Calculated properties

CoAu3 (space group Pm-3m) by GGA-PBEsol (remark: not the ground state) => magnetic moment per atom 0.47 μ_B/atom
TaMoS$_4$ (tantalum molybdenum sulfide) (space group Pm) by PBE+D3(BJ) => volume 17.8 Å³/atom